{"compound": "In5P2As2Sb", "space_group": "Imm2", "method": "MACE-MPA-0+D3(BJ) (machine-learned potential)", "θD from elastic constants [K]": 219.0}